First-principles data

## clean Ge(100)-p(2×2) with buckled dimers, C atom (in C2H5; bonded to 2 H and C, and to Ge of the surface) of reacted AlEt3 (split into C4H10Al (on Ge) and C2H5 (on Ge)), adsorption density 0.78 nm⁻²
r2SCAN+rVV10 results
remark: other products may be lower
bond length C-H: 1.09 Å
bond length C-C: 1.52 Å
bond length C-Ge (to the surface): 1.98 Å
height above the adsorbate-free surface's top heavy atom: 1.5 Å

## Cl:Si0.5Ge0.5(100)-(2×1) with both atoms of every dimer singly Cl-terminated, C atom (in C2H5; bonded to 3 H and C) of reacted GaEt3 (split into C4H10ClGa (with Cl from the slab, on Cl) and C2H5 (on Ge)), adsorption density 0.82 nm⁻²
r2SCAN+rVV10 results
remark: one random arrangement of the alloy; other products may be lower
bond length C-H: 1.09 Å
bond length C-C: 1.52 Å
height above the adsorbate-free surface's top heavy atom: 0.9 Å

## bare Si(111), with adatoms and rest atoms (2×2), C atom (bonded to 3 H and Si; C-Si 1.87 Å) of intact adsorbed SiMe3(NMe2), coverage 0.65 per nm²
r2SCAN+rVV10 results
remark: the real surface's full reconstruction is left out
bond length C-H: 1.09 Å
height above the adsorbate-free surface's top heavy atom: 4.7 Å

## bare rutile-phase SnO2 (110) substrate, C atom (in C5H7O2; bonded to 3 H and C; one of 2 alike) of reacted acetylacetone (enol) (split into C5H7O2 (on Sn) and H (on O)), adsorption density 0.78 nm⁻²
r2SCAN+rVV10 results
remark: other products may be lower
bond length C-H: 1.09 Å
bond length C-C: 1.49 Å
height above the adsorbate-free surface's top heavy atom: 2.3 Å